| Formula | Case | Theory | Remark | ⁴⁷Ti Fermi contact term a_iso [MHz] | Dipolar hyperfine constant T for ⁴⁷Ti (A∥ = a_iso + 2T) [MHz] |
|---|---|---|---|---|---|
| rutile titania | substitutional vanadium on the Ti site, charge 0, spin 1/2, about C2v symmetry, nucleus: Ti with 6 O at 1.94 to 1.98 Å, 3.58 Å from the atom with the most spin, mean of 4 alike | PBEsol on HSE06 geometries | hardly checked against measurements for such a metal; its structure isn't quite that of the measured centre | -2.83 | -0.41 |